Simulation summary

DFT (r2SCAN) run on CsLa4Ni9ZnGe10 (Cc) finished: ΔE_f = -0.6 eV/atom
DFT (r2SCAN) run on SrAcS₂ (R-3m) finished: volume per atom = 28 Å3/atom
DFT (r2SCAN) run on HfTiSb (I4/mmm), (110) surface finished: work function = 3.2 eV
DFT (r2SCAN) run on UReB4 (P-6) finished: average surface energy γ_avg of the Wulff particle = 2.27 J m-2, Wulff shape flatness = 1, elongation of the Wulff polyhedron = 1.02, Wadell sphericity of the Wulff polyhedron = 0.95, 5 nm particle formation energy = -0.250 eV/atom
the study of a defect (r2SCAN, against HSE06's band edges) run on Ba3Si4Te (I4/mcm), interstitial H finished: defect formation energy at mid-gap under the most favorable growth conditions = 0.78 eV
DFT (r2SCAN) run on CaN₉ (P-1) finished: magnetic moment per atom = 0.0 Bohr magnetons per atom
DFT (r2SCAN) run on AuThN (P4/nmm) finished: magnetic moment per atom = 0.0 Bohr magnetons per atom
r2SCAN+U run on MgNi₂O₄ (Imma) finished: density = 4.91 g/cm^3, ΔE vs. competing phases = 3 meV atom⁻¹
DFT (r2SCAN) run on Hf₂Sn₂C (P-3m1) finished: density = 9.76 g/cm^3, cohesive energy = 5.83 eV/atom, density of states at the Fermi level = 0.743 per eV per atom
DFT (r2SCAN) run on La₂BiO₂ (Cmme) finished: ΔE_f = -2.9 eV/atom
DFT (r2SCAN) run on TlPaHf₂₃Si₇O₆₄ (P1) finished: density = 9.24 g/cm^3, ΔE vs. competing phases = 76 meV atom⁻¹, cohesive energy = 7.36 eV/atom
hybrid DFT (HSE06) run on BiAsO₃ (P2₁/c) finished: computed smallest direct band-gap energy E_g,dir = 4.23 eV, bandgap calculated with spin–orbit coupling (SOC) = 3.59 eV, density = 6.76 g/cm^3, ΔE vs. competing phases = -34 meV atom⁻¹
hybrid DFT (HSE06) run on Ag8PbMg16CdGa6S32 (P-42m) finished: bandgap calculated with spin–orbit coupling (SOC) = 1.78 eV, density = 3.45 g/cm^3, ΔE vs. competing phases = 28 meV atom⁻¹
the study of doping limits (r2SCAN, against HSE06's band edges) run on LiMgAlSi₃As₆ (P2₁) finished: p-type Fermi level limit above E_v = 0.68 eV, n-type Fermi-level pinning position below the conduction band edge = 0.78 eV, min(n-type doping limit below CBM, p-type doping limit above VBM) = 0.68 eV
r2SCAN+U run on (001)-oriented Cs₂La₂Ti₃O₁₀ surface (I4/mmm) finished: γ_surf = 0.1 J m-2
hybrid DFT (HSE06) run on CaGeO3 perovskite (Pnma) finished: computed smallest direct band-gap energy E_g,dir = 3.98 eV, bandgap calculated with spin–orbit coupling (SOC) = 3.91 eV, density = 5.17 g/cm^3, ΔE vs. competing phases = 95 meV atom⁻¹ [experimental value: density 5.17 g/cm³ (perovskite)]
DFT (r2SCAN) run on ordered WSe₁.₅S₀.₅ (P6₃/mmc) finished: density = 8.34 g/cm^3, ΔE vs. competing phases = 1 meV atom⁻¹, cohesive energy = 5.10 eV/atom
the study of adsorption in HSE06 (starting from r2SCAN+rVV10's structures) run on (102)-oriented stannite copper cadmium tin sulphide surface (I-42m) finished: O adsorption energy (HSE06) = 2.65 eV, S adsorption energy (HSE06) = 0.63 eV, HSE06 adsorption energy of O relative to that of S = 2.02 eV
DFT (r2SCAN) run on (102)-oriented BaZnIn₆ surface (P4/mmm) finished: γ_surf = 0.6 J m-2
r2SCAN+rVV10 run on RbSr₂NCl₂ (P-3m1) finished: density = 3.75 g/cm^3, ΔE vs. competing phases = 46 meV atom⁻¹, cohesive energy = 3.90 eV/atom
DFT (r2SCAN) run on La₂Cd₂PdO₇ (C2) finished: volume per atom = 13 Å3/atom
DFT (r2SCAN) run on Hf₂Rh₅Ga (Pbam) finished: bulk modulus B = 222 GPa
DFT (r2SCAN) run on (0001)-oriented CdI2-type iridium ditelluride surface, slab: large finished: r2SCAN E_ad(CH₃) = 0.79 eV
DFT (r2SCAN) run on Ni₃Cd₂Al₂ (I4/mmm) finished: ΔE_f = -0.4 eV/atom
r2SCAN+rVV10 run on HfZr₂S₃ (P4/nmm) finished: density = 7.20 g/cm^3, ΔE vs. competing phases = 227 meV atom⁻¹, cohesive energy = 6.27 eV/atom, density of states at the Fermi level = 0.65 per eV per atom
DFT (r2SCAN) run on V₂InC (P6₃/mmc) finished: ΔE_f = -0.4 eV/atom
hybrid DFT (HSE06) run on In₂Al₂Si₁₁C₁₁O₆ (P3m1) finished: computed E_g = 2.5 eV
DFT (r2SCAN) run on (105)-oriented MnAlSi surface (I4mm), spin-unpolarized (remark: may be polar) finished: γ_surf = 2.4 J m-2
DFT (r2SCAN) run on (100)-oriented H-type lanthanum pyrosilicate surface (P-1) finished: VBM depth below vacuum = 6.9 eV
DFT (r2SCAN) run on Lu₂W₂O₉ (Cmc2₁) finished: ΔE_f = -2.9 eV/atom
r2SCAN+rVV10 run on Ta₁₁Pd₂₀Hg₈ (Cm) finished: volume per atom = 17 Å3/atom
DFT (r2SCAN) run on (311)-oriented Ca₄MgNi surface (F-43m), spin-unpolarized finished: γ_surf = 0.6 J m-2